Simulation summary

reaction Al(CH3)* → Al* + CH3* on Al/Cu-terminated θ-CuAl2(101) | rev-vdW-DF2 | d(Al–C) at the transition state for the bond being cleaved 2.40 Å | ν_imag of the transition state (magnitude, slab frozen) 129 1/cm | q_Bader(ads) at the TS -0.30 e | ΔZPE‡ (forward) -0.02 eV
Al(CH2CHCH2)(CH3)* → Al(CH2CHCH2)* + CH3* on Al-terminated NiAl(100) | rev-vdW-DF2 | d(Al–C) at the transition state for the bond being cleaved 3.49 Å | ν_imag of the transition state (magnitude, slab frozen) 54 1/cm | q_Bader(ads) at the TS -2.01 e | ΔZPE‡ (forward) -0.03 eV
dissociation of adsorbed AlH(CH3)I into adsorbed AlHI and CH3 on Al/Cu-terminated η2-CuAl(001) (axis setting b < c < a) | rev-vdW-DF2 | d(Al–C) at the transition state for the bond being cleaved 3.33 Å | ν_imag of the transition state (magnitude, slab frozen) 32 1/cm | q_Bader(ads) at the TS -1.36 e | ΔZPE‡ (forward) -0.01 eV